Within HSE06 on r²SCAN geometries, cubic In2O3 (space group Ia-3) in which Re replaces 3.12% of the In atoms (9.5×10²⁰ cm⁻³) (ordered neutral dopants, site CN = 6 (O neighbors), undoped-host lattice (r2SCAN), site sym. -3, w/o SOC) (remark: not checked against measurements) is found to have a host-core-aligned shift of the valence band maximum (VBM) with doping of -0.052 eV, a Bloch spectral weight of the VB edge of 87 %, a Re character of the VBM of 0.2 %, a conduction-band shift ΔEc relative to the undoped crystal, aligned at the host cores of -0.064 eV, a Bloch spectral weight of the CB edge of 98 % and a Re contribution to the conduction band minimum of 1.4 %.
Within DFT (r2SCAN), the K interstitial in Zn3MgSe4 (P-43m) (chemically ordered alloy) (remark: this charge state isn't settled) is found to have a Bader charge on K for defect charge state q = -1 of 0.74 e.
Within rev-vdW-DF2, the reaction dmap* → CH3N(CH3)CH2C(CH3)O* + H* on Al-terminated NiAl(100) (dmap: 1-dimethylamino-2-propoxide) (remark: the barrier may be too low, as DFT didn't follow the whole path) is found to have a r(C···H) of the scissile bond in the transition structure of 2.03 angstrom, an imaginary frequency of the transition state (magnitude, rigid slab) of 247 cm⁻¹, a net atomic Bader charges summed over the adsorbate in the transition state of -1.37 e and an E_ZPE(TS) − E_ZPE(IS) of -0.21 eV.
SiH3Cl* → SiH3* + Cl* on Si-terminated Mo3Si(110) with 8.9 Si/nm² preadsorbed (A = 1.35 nm²) was studied in RPBE//rev-vdW-DF2 (remark: not checked against measurements), where its reaction energy for separately adsorbed reactants and products equals -0.88 eV.
gaseous CoH(cod) (name: (1,5-cyclooctadiene)hydridocobalt) was studied in G0W0@ωB97X-D3(BJ)//ωB97X-D3(BJ) (remark: not checked against measurements; a ground state's spin is unsure), where its ionization energy of occupied level 19, counted from the highest, degenerate levels grouped equals 13.1 eV, its ionization energy of occupied level 20, counted from the highest, degenerate levels grouped equals 13.5 eV, its ionization energy of occupied level 21, counted from the highest, degenerate levels grouped equals 14.4 eV, its ionization energy of occupied level 22, counted from the highest, degenerate levels grouped equals 14.8 eV, its ionization energy of occupied level 23, counted from the highest, degenerate levels grouped equals 15.3 eV and its ionization energy of occupied level 24, counted from the highest, degenerate levels grouped equals 15.9 eV.
Within LAK on r²SCAN geometries, an In atom (bonded to 5 O; 3.80 Å from the defect) at interstitial H (charge +1; as a hydroxyl; nearest metals Ga at 2.5 Å, Ga at 2.5 Å, In at 2.8 Å, In at 2.8 Å and Ga at 3.2 Å) in amorphous InGaZnO4 (a-InGaZnO4) (remark: such values missed their lab check, which had only other elements; a learned potential made the glass; includes a lasting rearrangement of the glass; the sign means little, as η is near 1) is found to have a ¹¹⁵In quadrupolar coupling constant C_Q of -128 MHz.
Within transition-state theory with Eckart tunneling on PBE0-D3(BJ)//ωB97X-D3(BJ), the gas-phase protolysis Rh(CH2CHCHCH2)Cp + CH3C(O)OH → Rh(CH2CHCHCH2)(CH3C(O)O) + CpH (remark: the same calculation in ωB97M-V missed its lab check on rates) is found to have a base-10 logarithm of the limiting high-pressure rate constant k∞ in cm³ molecule⁻¹ s⁻¹ at 100 °C of -30.3, a base-10 logarithm of the limiting high-pressure rate constant k∞ in cm³ molecule⁻¹ s⁻¹ at 200 °C of -27.1, a base-10 logarithm of the limiting high-pressure rate constant k∞ in cm³ molecule⁻¹ s⁻¹ at 300 °C of -25.0 and a base-10 logarithm of the limiting high-pressure rate constant k∞ in cm³ molecule⁻¹ s⁻¹ at 400 °C of -23.5.
Within r²SCAN + T-matrix, a W-on-Si substitution in 3C-SiC (F-43m) (charge state 0, 2 unpaired spins) (remark: not checked against measurements; leaves out scattering by the defect's spin or reorientation) is found to have a f_res,min from the phonon scattering phase shifts, sharp or broad resonance of 3.3 THz.
SiH2I2* dissociation to SiH2I* and I* on the Co/Si-terminated CoSi(100) surface at a preadsorbed PF3 coverage of 4.3 nm⁻² (A = 1.17 nm²) was studied in harmonic transition-state theory on rev-vdW-DF2 (remark: this method missed its lab check on clean surfaces' barriers; only an estimate, as no saddle converged), where its log10 of the forward rate constant in s⁻¹ at 200 °C equals -1.5, its log10 of the forward rate constant in s⁻¹ at 300 °C equals 0.8, its log10 of the forward rate constant in s⁻¹ at 400 °C equals 2.4, its log10 kb (s⁻¹ per site, unit coverages) at 300 °C equals -5.1 and its decadic logarithm of the reactive sticking coefficient at 300 °C in the absence of blocking by the layer equals -8.7.
Within transition-state theory on RPBE//r²SCAN+rVV10, the reaction O-V(NMe2)3* + H2O → O-V(NMe2)2(OH)* + HNMe2 (co-reactant's ligand exchange; following O-H* + V(NMe2)4 → O-V(NMe2)3* + HNMe2; the grafted V is bonded to one O of the surface) on α-cristobalite SiO2(101) with 4.9 single Si-OH groups per nm² (surface supercell of 1.63 nm²) (remark: r2SCAN+rVV10 missed its lab check on barriers; the reference surface isn't in its lowest form; the reference surface relaxed to a lower form) is found to have a log10 r (r in s⁻¹ per free site), from the gas phase at 1 Torr and 100 °C of -4.8, a log10 r (r in s⁻¹ per free site), from the gas phase at 1 Torr and 200 °C of -3.6, a log10 r (r in s⁻¹ per free site), from the gas phase at 1 Torr and 300 °C of -2.8 and a log10 r (r in s⁻¹ per free site), from the gas phase at 1 Torr and 400 °C of -2.2.
Within rev-vdW-DF2//r²SCAN+rVV10, the ligand transfer O* + BBr3 → O-BBr2* + Br*, which hands Br to a top Zr atom (originally bonded to 6 O) on bare monoclinic ZrO2(-111) (1.33 nm² cell) (remark: not checked against measurements; a higher saddle may lie on the way; the ligand ends on another atom; the saddle covers only a later part of the step) is found to have an activation energy Ea, referenced to the adsorbed state of 0.03 eV and an energy of the transition state relative to the isolated reactants of -2.73 eV.
Within harmonic transition-state theory on optB88-vdW//rev-vdW-DF2, the reaction TiCpCl3* → TiCpCl2* + Cl* on Si-terminated C54-TiSi2(111) precovered with 17.6 Ti per nm² (A = 1.36 nm²) (remark: the same calculation in rev-vdW-DF2 missed its lab check on clean surfaces' barriers; the program warned about an electronic state; an adsorbed state may be short-lived; it may split as it lands; may be too fast, as any rise to the separated fragments isn't counted) is found to have a log10 of the forward rate constant in s⁻¹ at 200 °C of 11.6, a log10 of the forward rate constant in s⁻¹ at 300 °C of 11.8 and a log10 of the forward rate constant in s⁻¹ at 400 °C of 11.9.
Within r²SCAN on r²SCAN+rVV10 geometries, the reaction Si-O + HCl → Si-Cl + H-O of one molecule with one Si-O bond in Si30B8O72 glass (a borosilicate with cation ratio B:Si = 4:15) (for cleavage of one 1.62 Å bond selected for a low transition-state energy, where the attacked Si has 4 O neighbors and the departing O has 2 Si neighbors, with an Si–O–Si angle of 127°) (remark: the same calculation in r2SCAN+rVV10 missed its lab check on reaction energies; the glass is a bond-switching model) is found to have an energy of reaction from the separated gas molecule and glass, negative when energetically favored of 0.83 eV.
A neutral Sb atom on Si's site in H-covered Si(001)-2×1, strained by +1.5% in its plane (2.44 nm² cell) was studied in r²SCAN+rVV10 (remark: its k-points omit Γ, so the gap may be too wide), where its highest occupied level of the slab (with Sb in the top atomic layer, without that site's H, relative to vacuum) equals -5.03 eV and its lowest unoccupied level of the slab (with Sb in the top atomic layer, without that site's H, relative to vacuum) equals -3.77 eV.
Within optB88-vdW//rev-vdW-DF2, the reaction Ru(cod)(CO)3* → Ru(cod)(CO)2* + CO* on Ru(0001) precovered with 7.5 NH per nm² (1.59 nm² cell, cod: 1,5-cyclooctadiene) (remark: the same calculation in rev-vdW-DF2 missed its lab check on clean surfaces' barriers; the layer has a lower arrangement that the search missed; the clean surface's value is doubtful) is found to have a coverage-induced shift of the transition-state energy from its clean-surface value, both relative to the gas phase of 1.05 eV.
The band of the O-H stretch of weakly hydrogen-bonded OH bonded to two Al (3 modes per cell) at the reacting site after the step O-H* + HfBr4 → O-HfBr3* + HBr on hydroxylated α-Al2O3(0001), with 15.3 bridging OH per nm² (1.4 nm² cell) was studied in DFT (PBEsol) (remark: not checked against measurements; the product may have lower forms; rough, from few k-points), where its total in-plane IR intensity per cell (both components added) equals 760 km/mol.
Within r²SCAN ΔSCF on r²SCAN+rVV10 geometries, an F atom (bonded to C, and to Hf of the surface) of intact adsorbed hexafluoroacetylacetone (enol) on fluorinated (001) surface of monoclinic HfO2 with a bridging F coverage of 7.6 nm⁻² (surface coverage 0.95 nm⁻²) (remark: not checked against measurements; one of several forms of this termination; the surface is metastable, as it has a lower form; at best metastable, as a reacted form is lower) is found to have a ΔEB(F 1s) vs. F bonded to C in gas-phase Hhfac, mean of 3 alike atoms of -0.49 eV, an initial-state part of the F 1s shift (relative to F bonded to C in gaseous Hhfac, a mean over 3 such atoms) of 1.09 eV and a final-state (screening) part of the F 1s shift (relative to F bonded to C in gaseous Hhfac, a mean over 3 such atoms) of -1.58 eV.
polar orthorhombic (Pca21) Hf0.75Zr0.25O2 with La on 6.25% of the cation sites and compensating vacancies on 1.56% of the O sites (stress-free, one quasi-random Hf23Zr7La2O63 cell, uniform polarization reversal with oxygen crossing the cation planes, through Pbcm) was studied in DFT (LDA) (remark: the same calculation in r2SCAN+rVV10 missed its lab check; real films switch at far lower fields), where its theoretical intrinsic coercivity from the steepest slope of the polarization-reversal path, forward equals 18.4 MV/cm and its intrinsic coercive field from the maximum slope of the switching path, backward equals 17.6 MV/cm.
Within hybrid DFT (HSE06), a Re-on-B substitution in zinc-blende BP (F-43m) (remark: spin-orbit coupling matters here, and is left out; less sure for a partly filled d or f shell; a charge may not be stable) is found to have a charge-state transition level (+1/0) referenced to the VBM of 0.03 eV and a charge-state transition level (+1/0) under the CBM of 1.93 eV.
An O atom (bonded to 3 In and 1 Zn; 2.92 Å from the defect) at an O vacancy holding one H (charge -1; as H on metal; the missing O was bonded to 1 In and 2 Ga; nearest metals Ga at 1.9 Å, Ga at 2.0 Å, In at 2.3 Å, In at 3.0 Å and Zn at 3.5 Å) in amorphous In-Ga-Zn oxide (In:Ga:Zn = 2:1:1) was studied in LAK on r²SCAN geometries (remark: such values missed their lab check; a learned potential made the glass; it may ionize in a larger cell; metals trap two of the electrons, and in HSE06 such forms are almost never as stable as charge +1), where its C_Q(¹⁷O) equals 1.27 MHz.
A F-on-O substitution in C-type La2O3 was studied in DD-RSH-CAM (remark: a further charge may be stable; this method missed its lab check), where its highest stable charge state equals 1 e and its lowest charge state that is stable equals 0.00 e.
The N interstitial in ZrHfO4 (Pc) (total spin moment of 0 μB in the +5 charge state and 1 μB in the +4 charge state, with a metastable structure in the +4 charge state) was studied in HISS (remark: one charge is never the lowest (negative U); an unsure charge correction; the carrier changes its orbital on the way; one vibration describes it poorly; a lower structure may be missing; the host also self-traps holes; such barriers missed their lab check, and real ones can be far lower), where its classical hole trapping barrier from configuration-coordinate potential energy curves, defect charge +4 before capture equals 0.18 eV.
Within DFT (r2SCAN), a regular bond between Al and O near the interface of amorphous Al2O3 on β-phase Ga2O3(-201) (1.1 Å into the amorphous Al2O3 from interface 2, total charge 0, reaction: Al-O + H2 → Al-H + H-O) (remark: one path at one site in one model; not checked against measurements) is found to have a forward reaction barrier of 1.18 eV, an ETS − EFS of 0.03 eV and a ΔE = E_final − E_initial of 1.15 eV.
Within r²SCAN+rVV10 on rev-vdW-DF2 geometries, an ordered monolayer of the phosphonic acid C6H2F5O3P (R-PO(OH)2 → RPO3H* + ½ H2, R = pentafluorophenyl) on pristine (110) face of RuAl (areal density 2.66 nm⁻², 1-molecule supercell) (remark: not checked against measurements; r2SCAN+rVV10's magnetism here may be an artefact) is found to have a reaction energy per molecule relative to the uncoated surface and gas-phase molecules (negative = favorable) of -2.26 eV and a work function of the surface without the monolayer of 4.81 eV.
the INT2 structure on the aqueous-phase pathway for Ge–O scission of GeH(SiH3)2-OH (a molecular model of SiGe) by the HF2⁻ anion (3 further explicit waters, etchant at 1 mol/L, associative path; at this point: adduct) was studied in B3LYP-D4/C-PCM, where its Ge–O_LG distance (LG: leaving group) equals 2.457 angstrom, its interatomic distance between Ge and F in the new bond equals 1.886 angstrom and its angle between the newly bound group and the leaving group at the reaction center equals 176 °.
a freestanding (001)-oriented monoclinic ZrO2 (P21/c) thin film with a thickness of 6 cation layers (2 × 1 lateral supercell, no passivation, Al_Zr ×2 and V_O ×1 per 54 Å² cell, dopants in the mid-slab layers) was studied in LDA on r²SCAN+rVV10 geometries (remark: not checked against measurements; the doped film is only metastable), where its Al solution energy referenced to α-Al2O3 and m-ZrO2 equals 1.294 eV per Al and its magnitude of the doping-induced change in the vacuum-level step equals 0.00 eV.
Within RPBE, diffusion of the interstitial C along the Σ5 (310)[001] symmetric tilt grain boundary in θ-CuAl2 (remark: not checked against measurements; some host atoms leave their sites in the lowest form) is found to have a segregation energy relative to the same defect in bulk CuAl2 (negative = favourable) of -0.23 eV.
A missing P atom in cubic GaP (spin magnetic moments of 0 and 1 μB in charge states +3 and +2, respectively) was studied in DD-r²SCAN (remark: one charge is never the lowest (negative U)), where its configuration-coordinate difference ΔQ between the q = +3 and q = +2 equilibrium geometries equals 4.24 amu^½ Å and its largest single-atom relaxation between charge states +3 and +2 equals 0.26 angstrom.
Within PBEsol (partly with r²SCAN force constants) + T-matrix and Boltzmann transport, a Sb-on-Mg substitution in MgO (Fm-3m) (defect charge -1, carrier-phonon scattering not included) (remark: the same calculation in r2SCAN missed its lab check on dopants that give free carriers; the defect's scattering is probably a little low; may not be converged in the phonon mesh) is found to have a number density of defects degrading the 300 K lattice thermal conductivity by 10% of 4.3e+18 cm⁻³ and a number density of defects degrading the 300 K lattice thermal conductivity by 50% of 7.7e+19 cm⁻³.
Within ωB97M-V/SMD//B3LYP-D4 with 12 explicit outer waters and a learned potential's vibrations, the aqueous conversion of [Ce(C6H4NO2)(H2O)7]²⁺ (capped square antiprismatic, doublet, ligand bound by 1 carboxyl O and 1 ring N) to [Ce(C6H4NO2)(H2O)8]²⁺ (capped square antiprismatic, doublet, ligand bound by 1 carboxyl O) (balanced by liquid water; ligand, in any protonation state: picolinate) (remark: not checked against measurements; unsure by about 10 kJ/mol) is found to have a ΔG° at 25 °C of 5.0 kJ/mol.
A Ga atom (bonded to 4 O; 3.51 Å from the defect) at an O vacancy (charge 0; the missing O was bonded to 3 Ga; nearest metals Ga at 1.5 Å, Ga at 1.8 Å, Ga at 2.4 Å, Zn at 3.2 Å and Ga at 3.5 Å) in amorphous Ga-Zn oxide (Ga:Zn = 5:1) was studied in DFT (r2SCAN) (remark: such values missed their lab check; a learned potential made the glass; the sign means little, as η is near 1), where its ⁷¹Ga quadrupole coupling C_Q (eQV_zz/h) equals -21.1 MHz and its electric-field-gradient (EFG) asymmetry η equals 0.98.
Within hybrid DFT (HSE06), the Rh interstitial in alpha-GaN (charge 0, spin 1/2, about C1 symmetry, nucleus: N with 3 Ga at 1.85 to 2.10 Å and 1 Rh at 1.92 Å, 1.92 Å from the atom with the most spin) is found to have a ¹⁴N isotropic hyperfine coupling constant of 9.96 MHz, a ¹⁴N dipolar HFCC A_dip (A∥ = A_iso + 2A_dip) of 12.8 MHz, an atomic spin population (Voronoi partitioning) of 0.248 electrons, a PAW-sphere s spin population of the atom of 0.007 electrons and a l = 1 component of the spin population in the atom's PAW sphere of 0.168 electrons.